Calculated properties

compound & symmetry & system & theory & remark & result \\
\hline
reaction of TaBr$_{3}$F$_{2}$ with HF to form TaBr$_{2}$F$_{3}$ and HBr in the gas phase & - & - & ωB97M-V//ωB97X-D3(BJ) & this method missed its lab check on activation energies & activation enthalpy at 298 K relative to the separated reactants on the singlet surface -9.7 kJ/mol \\
reaction Co(acac)2* → Co(acac)* + acac* on Co/Si-terminated CoSi(100) precovered with 14.1 Si per nm² & - & 1.56 nm² cell, acac: acetylacetonate & rev-vdW-DF2 & this method missed its lab check on clean surfaces' barriers; the surface itself rearranges; an adsorbed state may be short-lived; DFT didn't follow the whole path & intrinsic activation energy of the surface step, from the adsorbed reactant 0.84 eV \\
oxygen vacancy (V_O) in the vicinity of the Al$_{2}$SiO$_{5}$/GaN(0001) interface & - & 0.8 Å into the amorphous Al2SiO5 from interface 1, the Ga face, (0001), of GaN against Al2SiO5, total charge 0, reaction: the O vacancy + H2 → 2 H on its cations & HSE06 hybrid DFT & one path at one site in one model; not checked against measurements & E$_{TS}$ − E$_{FS}$ 1.23 eV \\
bare Cu(110) surface & - & ordered monolayer of the carboxylic acid C9H18O2 (R-COOH → RCOO* + ½ H2, R = octyl), 4.46 molecules/nm², 2 per cell & r2SCAN+rVV10 on rev-vdW-DF2 geometries & this kind of calculation missed its lab check; such changes were mostly too negative; a thicker slab binds a little more weakly & work-function modification Δϕ due to the coating -0.30 eV \\
monoclinic hafnium dioxide & - & Ba$_{\mathrm{Hf}}$–F$_{\mathrm{i}}$ center, charge 0, spin 1/2, about C1 symmetry, nucleus: O with 3 Hf at 2.05 to 2.16 Å and 1 O at 2.33 Å, 2.33 Å from the atom with the most spin & r2SCAN on HSE06 geometries & a lower, rearranged state exists; in a test radical the isotropic part was over 25% off the all-electron value & isotropic part of the ¹⁷O hyperfine tensor -40.4 MHz; ¹⁷O dipolar hyperfine coupling T (A∥ = a$_{iso}$ + 2T) -32.9 MHz \\
gas-phase dissociative electron attachment e⁻ + Hf(SiH3)(NMe2)3 → Hf(NMe2)3⁻ + SiH3 & - & - & PBE0-D3(BJ)//ωB97X-D3(BJ) & not checked against measurements & 0 K thermochemical limit for the reaction 2.96 eV \\
corundum (aluminium oxide) & - & Vac$_{\mathrm{O}}$–Vac$_{\mathrm{O}}$ center, overall spin moment 0 μB when the defect charge is +2, 1 μB when it is +1 & HISS & such barriers missed their lab check, and real ones can be far lower & classical hole capture barrier at charge +1 from the configuration coordinate diagram 2.29 eV; Marcus hole-capture barrier, q = +1 2.25 eV \\
Si–Br bond cleavage by F⁻ in Si(SiH$_{3}$)$_{3}$–Br (a cluster model of halogen-etched silicon) in aqueous solution & - & cluster-continuum, 1 added explicit waters, etchant at 1 M, addition–elimination via an adduct & DLPNO-CCSD(T)/CBS//B3LYP-D4 plus ωB97M-V/SMD solvation & this method missed its lab check; no saddle was found, so a constrained structure stands in for it; with so few waters the separated reactants lie too high, so the etchant seems too reactive & G$_{rel}$(TS2) at 25 °C (Si–Br bond rupture, isolated reactants = 0) -73.3 kJ/mol \\
an O vacancy near the interface of amorphous La2O3 on amorphous SiO2 & - & 6.0 Å into the amorphous SiO2 from interface 1, at a site bonded to 2 Si, Fermi level at the VBM of amorphous La2O3, against O2 molecules & r2SCAN meta-GGA & one site in one model; not checked against measurements & formation energy for a defect charge of +2 6.55 eV; formation energy for a defect charge of +1 6.44 eV; formation energy for a defect charge of 0 5.80 eV; formation energy for a defect charge of -1 11.14 eV; formation energy for a defect charge of -2 14.77 eV \\
gas-phase dissociative ionization e⁻ + SeH(SMe) → SeH + SMe⁺ (rearranged) + 2 e⁻ & - & - & ωB97M-V//ωB97X-D3(BJ) & not checked against measurements & 0 K thermochemical limit for the reaction 10.15 eV \\
4H-silicon carbide & P6$_{3}$mc, no. 186 & Mg$_{\mathrm{Si}}$–O$_{\mathrm{C}}$ center, 4H polytype, charge +1, spin 1/2, on the hexagonal site of C and the quasi-cubic site of Si, about C1 symmetry, nucleus: C with 4 Si at 1.88 to 1.90 Å, 2.89 Å from the atom with the most spin, the higher in isotropic coupling's size of 2 such & r2SCAN on HSE06 geometries & - & Voronoi spin population of the atom 0.060 electrons \\
ligand substitution [Fe(CN)$_{2}$(H$_{2}$O)$_{4}$]⁺ + CN⁻ → [Fe(CN)$_{3}$(H$_{2}$O)$_{3}$] + H$_{2}$O in aqueous solution & - & ligand, in any protonation state: cyanide & LC-ωPBE-D3(BJ)/SMD//B3LYP-D4 with no outer waters & the same calculation in ωB97M-V/SMD missed its lab check; the method's mean absolute error on like measurements is 10.4 log units & log stability constant (log₁₀ K) at 25 °C 20.7 \\
cubic yttrium(III) oxide & Ia$\bar{3}$, no. 206 & Si$_{\mathrm{Y}}$, Y site type: 6 × O at mean 2.28 Å, spin polarization 0 μB at q = -1 and 1 μB at q = -2, metastable minimum used for q = -2 & HISS & it has rearranged away from the named sites; the host also self-traps holes; such values missed their lab check & vertical luminescence energy for valence-band hole capture, initial defect charge -2 4.96 eV \\
glassy In$_{2}$O$_{3}$ & - & In atom (with a share of the trapped electrons; neighbours O at 2.08, 2.20, 2.23 and 2.27 Å; nearest metal In at 3.09 Å; 1.98 Å from the defect) at an O vacancy (charge 0; the missing O was bonded to 4 In; nearest metals In at 1.7 Å, In at 2.0 Å, In at 2.3 Å, In at 2.7 Å and In at 3.4 Å) & r2SCAN ΔSCF & not checked against measurements; a learned potential made the glass & In 3d chemical shift in binding energy, referenced to the average of all In sites in the defect-free film -0.12 eV \\
glassy Ga$_{2}$O$_{3}$ & - & Ga atom (neighbours O at 1.86, 1.90, 1.92, 1.97 and 1.99 Å; nearest metal Ga at 2.95 Å; 3.68 Å from the defect) at an O vacancy holding one H (charge 0; as H on metal; the missing O was bonded to 3 Ga; nearest metals Ga at 1.9 Å, Ga at 2.2 Å, Ga at 2.3 Å, Ga at 3.0 Å and Ga at 3.5 Å) & r2SCAN meta-GGA & a learned potential made the glass; this form is never the stable one in HSE06 & atomic s spin population ρ$_{s}$ in the PAW sphere 0.002 electrons; p spin population ρ$_{p}$ inside the atom's PAW sphere 0.002 electrons; d-orbital spin population in the atom's PAW sphere 0.001 electrons \\
hydroxylated rutile-SnO$_{2}$(110) carrying 4.7 terminal OH nm⁻² and 4.7 bridging OH nm⁻² & - & reaction O-H* + InMe2(dmp) → O-InMe(dmp)* + CH4 (first ligand exchange; dmp = 3-dimethylaminopropyl), cell cross-section 1.29 nm² parallel to the surface & HSE06-D3(BJ)//r2SCAN+rVV10 & not checked against measurements; sensitive to the slab's thickness & adsorption energy before reaction (negative if bound) -0.76 eV \\